First-principles data

1. atomic H adsorbed on Al/Sc-terminated Al3Sc(111) precovered with 2.5 (MeCp) per nm², A = 2.03 nm²: rev-vdW-DF2 (remark: the surface itself rearranges; may include a further rebuilding of the surface) smallest bond length between H of the adsorbate and Al of the surface 1.90 angstrom, smallest bond length between H of the adsorbate and Sc of the surface 2.03 angstrom
2. atomic H on the Al-terminated (001) facet of θ-CuAl2 pre-dosed with 6.8 I per nm², A = 1.46 nm²: rev-vdW-DF2 (remark: the surface itself rearranges) smallest bond length between H of the adsorbate and Al of the surface 1.81 angstrom